DFT results

Calculations on Fe on the Ni site (next to 8 Al and 6 Ni) in Al₄Ni₃Ru (space group P4/mmm) (1 in 12) with hybrid DFT (HSE06) yield a substitution energy of 1.1 eV.

With TM, we obtain for Pb on the Ge site in GeSc₂Se₄ (space group I4₁/amd) (1 in 4) (remark: doubtful: it includes the strain energy of another functional's geometry) a substitution energy of -0.5 eV.

With hybrid DFT (HSE06), we obtain for vanadium on the Nb site (site 1 of 2) in NbS₃-I (1 in 8) (remark: doubtful: it includes the strain energy of another functional's geometry) a substitution energy of 0.8 eV.

Calculations on Zn on the In site in InLa₄Te₃ (space group I4/mmm) (1 in 4) with DFT (PBEsol) yield a substitution energy of 0.8 eV.